DFT results

| compound | symmetry | method | result |
|---|---|---|---|
| trigonal Ga3BN3P | #156 | PBEsol on HSE06 bands + SOC | isotropically averaged electron mobility μe at 300 K 1255 cm²/(V s); μe in the basal plane at 300 K 1196 cm²/(V s); c-axis electron mobility μn (300 K) 1374 cm²/(V s); p-type carrier mobility at 300 K (orientational average) 104.4 cm²/(V s); μh (⊥ c, 300 K) 156.5 cm²/(V s); c-axis hole mobility at 300 K 0.088 cm²/(V s) |
| rhombohedral Ba2NF | #166 | BLYP | E_form -2.12 eV/atom |